Computed values

Q: What does r2SCAN give for Y2Co2RhGe (#12)?
A: The mean separation ⟨d⟩ between rhodium and its 12 closest neighbors is 2.817 Å and the mean separation ⟨d⟩ between cobalt and its 12 closest neighbors is 2.810 Å.

Q: What does r2SCAN give for WIr2Rh (Cmcm)?
A: The mean separation ⟨d⟩ between rhodium and its 12 closest neighbors is 2.724 Å.

Task: estimate the r2SCAN result for Nb2CuRh (#12).
Answer: mean separation ⟨d⟩ between rhodium and its 12 closest neighbors 2.776 Å and mean separation ⟨d⟩ between copper and its 12 closest neighbors 2.778 Å